First-principles data

1. Ir₂S₃ (Pbcn, #60): r2SCAN calculated Eg (direct) 1.13 eV, calculated band gap in the presence of spin-orbit coupling 1.04 eV
2. NdBi2O4Cl (P4/mmm): r2SCAN (remark: 4f levels left out) calculated Eg (direct) 2.05 eV, calculated band gap in the presence of spin-orbit coupling 1.59 eV, calculated direct gap Eg,dir with spin-orbit coupling included 1.92 eV